Simulation summary

At the r2SCAN level, Al-site Ir in aluminium nitride (charge state +2) (remark: such values missed their lab check, which had only other elements) shows an initial-state Al 2p core-level binding-energy shift relative to the perfect crystal, averaged over 3 atoms 3.0 Å from the defect center of 1.09 eV, an initial-state Al 2p core-level binding-energy shift relative to the perfect crystal, averaged over 6 atoms 3.2 Å from the defect center of 1.06 eV and a defect-induced change in the 2p binding energy of one aluminum atom 3.3 Å from the center of the defect (initial-state model, relative to the perfect crystal) of 0.99 eV.
According to r2SCAN, Ir on Al's site in α-Al2O3 (R-3c) (charge 0) (remark: such values missed their lab check, which had only other elements) has a defect-induced change in the 2p binding energy of one aluminum atom 2.6 Å from the center of the defect (initial-state model, relative to the perfect crystal) of 0.31 eV, an initial-state Al 2p core-level binding-energy shift relative to the perfect crystal, averaged over 3 atoms 2.8 Å from the defect center of 0.04 eV and an initial-state Al 2p core-level binding-energy shift relative to the perfect crystal, averaged over 2 atoms 3.3 Å from the defect center of -0.11 eV.